DFT results

When Mg$_5$O$_6$Sr (C2/m, monoclinic) is calculated with HSE, the calculated band gap is 5.65 eV.
When HfMgO$_6$V$_2$ (R3, rhombohedral) is calculated with r²SCAN, the largest spin moment on one atom is 1.661 μB.